trigonal O6 Sn1 V2 (10-11) [P-31m]; DFT (r2SCAN); work function Φ: 5.26 eV
CsPtHg3 [Pm-3m], (100) surface; DFT (r2SCAN); work function Φ: 2.44 eV
monoclinic As2 Sc5 (201) [C2/c]; DFT (r2SCAN); work function Φ: 3.27 eV
hexagonal Al1 Hf1 Ti1 (21-30) [P63/mmc]; DFT (r2SCAN); work function Φ: 4.07 eV
tetragonal Ir8 Ta1 (411) [I4/mmm]; DFT (r2SCAN); work function Φ: 5.09 eV
Mn2Fe3In3 [Immm], (114) surface; DFT (r2SCAN); work function Φ: 4.39 eV
orthorhombic Al1 N1 Zr3 (010) [Cmcm]; DFT (r2SCAN); work function Φ: 3.81 eV
C40 TaGe2 (11-21); DFT (PBEsol); work function Φ: 4.39 eV
Sc3AuO [I4/mcm], (101) surface; DFT (r2SCAN); work function Φ: 4.06 eV
trigonal Mo4 Nb3 W2 (12-33) [P-3m1]; DFT (r2SCAN); work function Φ: 3.94 eV
rhombohedral N3 Sc2 Ti2 (10-17) [R-3m]; DFT (r2SCAN); work function Φ: 3.19 eV
orthorhombic Co1 Fe1 Mg1 (001) [Imma]; DFT (r2SCAN); work function Φ: 3.78 eV
tetragonal Rh5 Y4 Zr1 (111) [P4/mmm]; DFT (r2SCAN); work function Φ: 3.47 eV
ZrTa2C2 [Immm], (011) surface; DFT (r2SCAN); work function Φ: 3.86 eV
monoclinic Cu1 Ni1 Zr2 (20-1) [P21/m], no spin; DFT (r2SCAN); work function Φ: 3.58 eV
tetragonal Ga2 Pr1 Zn2 (112) [I4/mmm]; DFT (r2SCAN); work function Φ: 4.15 eV
tetragonal Cu3 Ge1 Pt4 (001) [I4/mmm]; DFT (r2SCAN); work function Φ: 4.59 eV
hexagonal C2 Ga1 Zr3 (10-10) [P63/mmc]; DFT (r2SCAN); work function Φ: 3.39 eV
orthorhombic Ge2 Sc1 (150) [Cmcm]; DFT (r2SCAN); work function Φ: 4.30 eV
HoFe2B2 [I4/mmm], (103) surface; DFT (r2SCAN); work function Φ: 3.31 eV
orthorhombic Hf2 Ir1 N1 Zr1 (130) [Cmcm]; DFT (r2SCAN); work function Φ: 3.95 eV
hexagonal La2 Ni1 P2 (11-28) [P63/mmc], no spin; DFT (r2SCAN); work function Φ: 3.08 eV
rhombohedral Co2 Fe2 Ge1 (11-20) [R-3m]; DFT (r2SCAN); work function Φ: 4.72 eV
rhombohedral Bi1 Ho6 O12 (21-31) [R-3]; DFT (r2SCAN); work function Φ: 5.87 eV